r2SCAN-D4//ωB97X-D3(BJ) gives gaseous RhCp(SMe2) (name: (cyclopentadienyl)(dimethyl sulfide)rhodium) (remark: a ground state's spin is unsure) a ΔE(triplet → singlet) excluding zero-point energy of 0.07 eV.
HISS gives Ir on the Si site in α-quartz SiO2 (net spin 3 μB at charge 0 and 2 μB at charge -1, in a metastable form at charge -1) a ΔQ (0/-1) of 3.53 amu^½ Å and a largest atomic displacement between the 0 and -1 charge states of 0.42 Å.
HSE06 at r2SCAN's lattice predicts that Ta on the Hf site next to the O self-interstitial in monoclinic HfZrO4 (Pc, monoclinic) (polar orthorhombic phase, Hf and Zr in alternate (001) planes, charge +1, at a 3-fold site of O, C1 symmetry, local vibrational mode: the only one, mainly a stretch of O-O) (remark: its lab check passed, but had no case like this) has a harmonic vibrational frequency of 1058 cm-1.
optB88-vdW//rev-vdW-DF2 predicts that the elementary step CH3OH* → CH3O* + H* on F-covered Mo(110) with 10.7 preadsorbed F atoms per nm² (1.12 nm² cell) (remark: the same calculation in rev-vdW-DF2 missed its lab check on clean surfaces' barriers; the layer has a lower arrangement that the search missed; the barrier may be too high, as the path starts above the reactants' lowest state; counts from the reactant's rearranged layer; the top may be too high, as its layer is in a higher form than the reactant's) has a transition-state energy relative to the separately adsorbed products of 2.04 eV and a ΔETS relative to the clean surface (gas-phase reference for both) of 0.31 eV.
DFT-PBEsol gives the band of the Hf-N stretch of N bonded to two C and Hf (mixed with the rock of CH3 bonded to N; 3 modes per cell) at the reacting site after the step O-H* + Hf(NEtMe)4 → O-Hf(NEtMe)3* + HNEtMe on Si(100)-(2×1), with one OH and one H on each dimer, and every OH on the same side of the row (1.2 nm² cell) (remark: not checked against measurements; the product may have lower forms) an IR intensity per cell with the field normal to the surface of 2.8 km/mol.
scalar-relativistic r2SCAN predicts that an isolated pair of neutral C and As atoms (lowest electronic state found, spin-unrestricted) has a ⟨S²⟩ at 0.125 Å of 0.75, a ⟨S²⟩ at 0.15 Å of 0.75, a ⟨S²⟩ at 0.2 Å of 0.75, a ⟨S²⟩ at 0.25 Å of 0.76, a ⟨S²⟩ at 0.3 Å of 0.76 and a ⟨S²⟩ at 0.35 Å of 0.75.
LAK on r2SCAN geometries gives an In atom (bonded to 5 O at 2.05 to 2.44 Å) in amorphous In-Ga-Zn oxide (In:Ga:Zn = 5:1:6) (defect-free, quenched sample 2) (remark: such values missed their lab check, which had only other elements; a learned potential made the glass) a ¹¹⁵In quadrupolar coupling constant C_Q of 255 MHz.
r2SCAN+rVV10//rev-vdW-DF2 predicts that MoI3 (P63/mcm) (remark: not checked against measurements; has imaginary modes; open d shells are described poorly without a U) has a ΔfH at T = 298 K, harmonic, referenced to Mo(s) + I2(g) at p(I2) = 1 bar of -0.663 eV per atom.